Computed values

* Ru (P63/mmc), Mo-C pair (Mo on Ru's site and interstitial C), 96-site supercell: PBEsol on rescaled r²SCAN geometries (remark: not checked against measurements; only an order of magnitude, with no vibrational entropy) equilibrium log₁₀[c_pair/(c_1 c_2)] in dilute solution at 100 °C (c_1 and c_2 for unpaired atoms, all concentrations per host atom) 3.5, equilibrium log₁₀[c_pair/(c_1 c_2)] in dilute solution at 400 °C (c_1 and c_2 for unpaired atoms, all concentrations per host atom) 2.3
* cubic Mo (Im-3m), F_Mo–F_Mo pair (both F atoms off-center), periodic simulation cell of 108 sites: r²SCAN (remark: not checked against measurements; may include binding to the vacancy beside F; the two sharing one site, which wasn't tried, may be lower; the interaction reaches far, so further shells and periodic images may matter; only an order of magnitude, with no vibrational entropy) equilibrium log₁₀[c_pair/(c_1 c_2)] in dilute solution at 100 °C (c_1 and c_2 for unpaired atoms, all concentrations per host atom) 28.2, equilibrium log₁₀[c_pair/(c_1 c_2)] in dilute solution at 400 °C (c_1 and c_2 for unpaired atoms, all concentrations per host atom) 15.4